hexagonal Pd6SiAs2 [P-62m, #189]; r²SCAN; ρ × λ (worst axis) 18.1 ×10⁻¹⁶ Ω m²
tetragonal Mn3FePd12 [P4/mmm, #123]; r²SCAN; ρ × λ (worst axis) 10.3 ×10⁻¹⁶ Ω m²; current spin polarisation P 41 %
hexagonal Zr2CrFe3 [P63/mmc, #194]; r²SCAN; ρ × λ (worst axis) 33.1 ×10⁻¹⁶ Ω m²
hexagonal Sc3RuIn3Sn2 [P-62m, #189]; r²SCAN; ρ × λ (worst axis) 50.1 ×10⁻¹⁶ Ω m²
Ni5PtZn2 [Cmmm]; r²SCAN; ρ × λ (worst axis) 9.86 ×10⁻¹⁶ Ω m²; current spin polarisation P 26 %
orthorhombic CaLaNi2Pt6B2 [Cmmm, #65]; r²SCAN; ρ × λ (worst axis) 32.1 ×10⁻¹⁶ Ω m²
orthorhombic Pa2Se4Cl [Ima2, #46]; r2SCAN+rVV10; ρ × λ (worst axis) 771 ×10⁻¹⁶ Ω m²; current spin polarisation P 100 %
tetragonal LaIr2Si2 [P4/nmm, #129]; r²SCAN; ρ × λ (worst axis) 34.3 ×10⁻¹⁶ Ω m²
MgZr4Ru5 [P4/mmm]; r²SCAN; ρ × λ (worst axis) 16.8 ×10⁻¹⁶ Ω m²
EuPdCuP2 [I-4m2]; r²SCAN; ρ × λ (worst axis) 19.5 ×10⁻¹⁶ Ω m²; current spin polarisation P -25 %
tetragonal ErRh2B2C [I4/mmm, #139]; r²SCAN; ρ × λ (worst axis) 15.1 ×10⁻¹⁶ Ω m²
orthorhombic Nb4VMo3 [Pmmm, #47]; r²SCAN; ρ × λ (worst axis) 13.6 ×10⁻¹⁶ Ω m²
rhombohedral Zr2CoZn3 [R-3m, #166]; r²SCAN; ρ × λ (worst axis) 18.2 ×10⁻¹⁶ Ω m²; current spin polarisation P -9 %
tetragonal BaIn2Al2 [I4/mmm, #139]; r²SCAN; ρ × λ (worst axis) 63.4 ×10⁻¹⁶ Ω m²
hexagonal Mo4SnGeC2 [P-6m2, #187]; r²SCAN; ρ × λ (worst axis) 20.2 ×10⁻¹⁶ Ω m²
trigonal TiTaAlC [P-3m1, #164]; r²SCAN; ρ × λ (worst axis) 106 ×10⁻¹⁶ Ω m²
tetragonal Y2CuAu3Si4 [P-4m2, #115]; r²SCAN; ρ × λ (worst axis) 64.1 ×10⁻¹⁶ Ω m²
MoFe2Ni [I-4m2]; r²SCAN; ρ × λ (worst axis) 17.6 ×10⁻¹⁶ Ω m²; current spin polarisation P -20 %
orthorhombic Hf3RhN [Cmcm, #63]; r²SCAN; ρ × λ (worst axis) 39.7 ×10⁻¹⁶ Ω m²
tetragonal La2MgSi2 [P4/mbm, #127]; r²SCAN; ρ × λ (worst axis) 37.8 ×10⁻¹⁶ Ω m²
monoclinic Zr4PTe5 [C2/m, #12]; r2SCAN+rVV10; ρ × λ (worst axis) 177 ×10⁻¹⁶ Ω m²
orthorhombic CaMg2Rh [Cmcm, #63]; r²SCAN; ρ × λ (worst axis) 19.8 ×10⁻¹⁶ Ω m²
orthorhombic PdAg5 [Immm, #71]; r²SCAN; ρ × λ (worst axis) 11.2 ×10⁻¹⁶ Ω m²
tetragonal YPd6Sn [P4/mmm, #123]; r²SCAN; ρ × λ (worst axis) 25.2 ×10⁻¹⁶ Ω m²